Simulation summary

Zn₄MoTi (space group F4̄3m, no. 216) by r2SCAN => density of electronic states at ε_F 0.42 per eV per atom
PtHfGe (space group Pnma, no. 62) by r2SCAN => lightness (L*) 77, CIELAB a* 1, CIELAB b* (+ yellow, − blue) 4, C* 4
Al₄Pt₃PdCa₂ (space group P4̄m2, no. 115) by r2SCAN => V/N 19 Å3/atom
PdF5 (space group C2/c) by HSE06 => calculated smallest direct band-gap energy E_g,dir 1.45 eV
Y₂CeLi₃Te₆ (space group C2/m, no. 12) by r²SCAN+rVV10 => EFG tensor eigenvalue V_zz for Y -0.34 ×10²¹ V/m², η_Q(Y) 0.30
Cr2Ir (space group Fd-3m) by r2SCAN => 450 nm reflectance 68 %, 550 nm reflectance 67 %, 633 nm reflectance 63 %, 650 nm reflectance 64 %
Ca2Y5Fe2 (space group Cmce) by r2SCAN => 3d-projected local density of states at the Fermi level per eV per calcium atom 0.57, 4d-projected local density of states at the Fermi level per eV per yttrium atom 0.87, 3d-projected local density of states at the Fermi level per eV per iron atom 0.68
AlRuCoFe (space group F4̄3m, no. 216) by r2SCAN => bare intraband plasma frequency ħω_p 4.10 eV, lowest plasmon frequency 19.06 eV, solar absorptance at zero transmittance 44 %, luminous transmittance T_lum for a 10 nm thin film 11 %, mean imaginary dielectric constant ε₂ due to interband transitions at wavelengths of 800 to 2500 nm 19
HfPd2Pt (space group I4/mmm) by r2SCAN => 450 nm reflectance 53 %, 550 nm reflectance 47 %, 633 nm reflectance 45 %, 650 nm reflectance 45 %
PdCuK₂F₆ (space group I4/mmm, no. 139) by r2SCAN => effective mass of holes in the a–b plane 0.94 mₑ, c-axis hole effective mass 3.2 mₑ
Ga₆Fe₆Tb (space group Immm, no. 71) by r2SCAN => distance between nearest iron atoms 2.49 Å, shortest Fe–Ga bond length 2.54 Å, shortest Tb–Ga bond length 2.86 Å
Ga₃PtSc₃ (space group C2/m, no. 12) by r2SCAN => absorption cross section per unit volume of a small sphere in water from 400 to 700 nm 20 μm²/μm³, absorption cross section per unit volume of a small sphere in water from 700 to 1350 nm 5.7 μm²/μm³
FeHfP (space group P6̄2m, no. 189) by r2SCAN => Bader volume averaged over Hf sites 12.6 Å³, Bader volume averaged over Fe sites 12.2 Å³, Bader volume averaged over P sites 17.3 Å³
Zr₂BaS₄ (space group Cmcm, no. 63) by r2SCAN => interband contribution to ε_2 at 3 eV 4.7, interband contribution to ε_2 at 5 eV 7.1
Ti₃CPN (space group P3̄m1, no. 164) by r2SCAN => ρλ along the worst axis 33.8 ×10⁻¹⁶ Ω m²
AlPdIrMg (space group F4̄3m, no. 216) by r2SCAN => heat of formation -0.8 eV/atom
gamma2′-CdAu by r2SCAN => interband contribution to ε_2 at 0.5 eV 20, interband contribution to ε_2 at 0.75 eV 20, interband contribution to ε_2 at 1 eV 25, interband contribution to ε_2 at 1.25 eV 18, interband contribution to ε_2 at 1.5 eV 16, interband contribution to ε_2 at 2 eV 16
SnPd₂La (space group P6₃/mmc, no. 194) by r2SCAN => 450 nm reflectance 36 %, 550 nm reflectance 34 %, 633 nm reflectance 37 %, 650 nm reflectance 39 %
Ag2GaAlO4 (space group P-3m1) by r²SCAN shifted to the HSE06 gap => refractive index in the long-wavelength limit 2.21, optical dielectric constant 4.86, refractive index at 589 nm 2.29, optical anisotropy Δn in the long-wavelength limit 0.082, optical anisotropy Δn (589 nm) 0.109, energy at which direct absorption first reaches 1 per micrometre 4.34 eV
Nb₅Ta₄Ti (space group P4/mmm, no. 123) by r2SCAN => shortest Ta–Nb bond length 2.84 Å, shortest Ti–Nb bond length 2.86 Å
AlGaPdRh (space group P4mm, no. 99) by r2SCAN => magnitude of the Al quadrupole coupling constant 0.151 MHz, highest NQR transition frequency for Al 0.045 MHz
ZnLaAsSe (space group R3̄m, no. 166) by r²SCAN+rVV10 => V/N 26 Å3/atom
Mg2Ga5Al2 (space group P-1) by r2SCAN => interband contribution to ε_2 at 3 eV 13, interband contribution to ε_2 at 5 eV 2.2
Ti5Cu (space group Cmmm) by r2SCAN => distance between nearest titanium atoms 2.76 Å, shortest Ti–Cu bond length 2.79 Å
(H₃O)Br·H₂O (space group P2₁/c, no. 14) by r²SCAN+rVV10 => mean Bader effective charge Q_B of O -1.24 e, mean Bader effective charge Q_B of H 0.64 e, mean Bader effective charge Q_B of Br -0.70 e
Sn₂SrSe₄ (space group I222, no. 23) by r²SCAN+rVV10 shifted to the HSE06 gap => refractive index n_a at 589 nm 5.86, n (E ∥ b, λ = 589 nm) 3.91, refractive index n in the crystallographic c direction at λ = 589 nm 3.68
Cs3BaCd2Cl9 (space group P-3m1) by r²SCAN+rVV10 => CBM effective mass 0.42 mₑ
SrAsSe₂F (space group P4/nmm, no. 129) by r²SCAN+rVV10 => Bader volume averaged over Sr sites 16.5 Å³, Bader volume averaged over As sites 19.4 Å³, Bader volume averaged over Se sites 30.0 Å³, Bader volume averaged over F sites 13.3 Å³
Sc2Pt2Al (space group C2/c) by r2SCAN => plasma energy ħω_p 3.09 eV, Fermi velocity v_F (rms) 3.48 ×10⁵ m/s, ρ·λ 19.4 ×10⁻¹⁶ Ω m², minimum plasma energy ħω_p 2.20 eV, largest principal value of ω_p 3.82 eV, electrical resistivity times electron mean free path (ρ·λ) for transport along the best axis 13.3 ×10⁻¹⁶ Ω m²
AlCr₈Ta₃ (space group P3m1, no. 156) by r2SCAN => bare intraband plasma frequency ħω_p 2.87 eV, lowest principal unscreened plasma frequency 2.45 eV, lowest plasmon frequency 21.30 eV, solar absorptance at zero transmittance 38 %, luminous transmittance T_lum for a 10 nm thin film 11 %, hyperbolic window width 0.00 eV
MgHg(SeO4)2 (space group C2/m) by r2SCAN => shortest Se–O bond length 1.62 Å, shortest Mg–O bond length 2.01 Å, shortest Hg–O bond length 2.15 Å
Sr2Ag4GaAl3 (space group P-4m2) by r2SCAN => 3p orbital population per Al atom (occupied states) 2.6, centre of gravity of the occupied Al 3p states with respect to the Fermi energy -2.29 eV